Simulation summary

Crystal & Case & Method & Remark & Result \\
\hline
a-Si$_3$N$_4$ slab terminated by NH$_2$ (4.3 nm⁻²) and NH (4.3 nm⁻²) & reaction N-H* + Hf(MeCp)2Me(OMe) → N-Hf(MeCp)2(OMe)* + CH4 (Hf(MeCp)2Me(OMe) = methoxo(methyl)bis(methylcyclopentadienyl)hafnium) at a full inhibitor layer of acetylacetone (enol) (bound by Hacac + NH2* → C5H7O2* + NH3; 3.4 per nm²), less one molecule per cell,, 1.16 nm² surface unit cell & rev-vdW-DF2//r2SCAN+rVV10 & not checked against measurements; its edge-sharing tetrahedra may be unusually reactive; one patch of a glass that a learned potential made; the separated products may be too high; the slab has a lower form & reaction energy (from the separated reactants to the separated products) 0.02 eV \\
loss of one H atom from adsorbed CH$_3$CHCHC(CH$_3$)O to the Mo(110) surface, leaving CH$_3$CCHC(CH$_3$)O* and H* & - & optB88-vdW//rev-vdW-DF2 & not checked against measurements & reaction energy (each species adsorbed separately) -0.72 eV \\
loss of one H atom from adsorbed CH$_3$CHC(O)CHCHCHCH to the Ni(111) surface, leaving CH$_2$CHC(O)CHCHCHCH* and H* & - & r2SCAN+rVV10//rev-vdW-DF2 & not checked against measurements; close to its periodic image, so may depend on the cell's size & reaction energy (each species adsorbed separately) -0.25 eV \\
SiOCH model surface of methylated a-SiO$_2$ (2.8 Si-CH$_3$/nm², 1.4 OH/nm²) & reaction Ru(chd)(CO)3 → Ru(chd)(CO)2* + CO (Ru(chd)(CO)3 = tricarbonyl(1,3-cyclohexadiene)ruthenium) at a full inhibitor layer of (dimethylamino)trimethylsilane (bound by SiMe3(NMe2) + H* → SiC3H9* + C2H7N; 0.7 per nm²), 1.45 nm² surface unit cell & r2SCAN+rVV10 & not checked against measurements; a product has no bond to the surface, and might desorb; one patch of a glass that a learned potential made; the slab may have a lower form & reaction energy (from the separated reactants to the adsorbed products) 1.05 eV; reaction energy (from the separated reactants to the separated products) 1.29 eV \\
reaction Ti(CH3CH(CH3)O)4(NH2)* + H* → Ti(CH3CH(CH3)O)3(NH2)* + CH3CH(CH3)OH* on N/Ti-terminated TiN(100) & - & RPBE//rev-vdW-DF2 & this method puts whole depositions too far uphill & reaction energy (each species adsorbed separately) 0.07 eV \\
the reaction SiICH2CHCH2* → SiCH2CHCH2* + I* on Ni/Si-terminated NiSi(111) & - & r2SCAN+rVV10//rev-vdW-DF2 & not checked against measurements; the surface itself rearranges; a pose that displaces a surface atom is lower & reaction energy (each species adsorbed separately) -0.39 eV \\
reaction RuO(EtCp)* → RuO* + (EtCp)* on Ru(10-15) & - & optB88-vdW//rev-vdW-DF2 & this method puts whole depositions too far uphill & reaction energy (each species adsorbed separately) -0.49 eV \\
C$_2$H$_5$* dissociation into CH$_3$* + CH$_2$* on ScSi(010) with a mixed Sc/Si termination (c < a < b) & - & optB88-vdW//rev-vdW-DF2 & not checked against measurements; the program warned about an electronic state & reaction energy (each species adsorbed separately) 0.60 eV \\
the reaction CN* → C* + N* on Rh(111) precovered with 4.0 C per nm² & 1.01 nm² cell & rev-vdW-DF2 & not checked against measurements; the layer rearranges into a higher form than its reference, and a lower one may exist & reaction energy (each species adsorbed separately) 0.25 eV \\
a-Ta$_2$O$_5$ with a surface OH coverage of 4.7 per nm² & reaction O-H* + Ru(dmbd)(CO)3 → O-Ru(CO)3(dmbd·H)* (Ru(dmbd)(CO)3 = tricarbonyl(2,3-dimethylbutadiene)ruthenium), 1.27 nm² surface unit cell & ωB97M-V//r2SCAN+rVV10 & not checked against measurements; one patch of a glass that a learned potential made; the slab has a lower form & reaction energy (from the separated reactants to the adsorbed products, with the surface annealed) -1.27 eV \\
scission of CHOH* into COH* and H* on γ-TiAl(110) terminated by Al & - & r2SCAN+rVV10//rev-vdW-DF2 & not checked against measurements; the slab's lower magnetic state isn't used & reaction energy (each species adsorbed separately) -0.62 eV \\
hydrogenated amorphous silicon carbide (SiC:H) with 42% H (modelled as Si40C44H60) & reaction Si-CH3 + H2 → Si-H + CH4 of one molecule with one Si-CH3 bond, at one 1.89 Å bond picked for a low transition state, with the attacked Si bonded to 3 C and 1 Si, and the leaving C to 3 H and 1 Si at angles of 107°, 107° and 119° to the bond & r2SCAN on r2SCAN+rVV10 geometries & the same calculation in r2SCAN+rVV10 missed its lab check on reaction energies; the glass is a bond-switching model & reaction energy (from the free gas and the empty glass, with the by-product removed to the gas, negative if favourable) -0.59 eV \\